{"formula": "InAlPAs", "sg": "R3m, No. 160", "xc": "TPSSh", "calculated smallest direct gap [eV]": 1.956}
{"formula": "YBiO2S", "sg": "P3m1, No. 156", "xc": "GGA-PBEsol", "formation energy [eV/atom]": -2.1}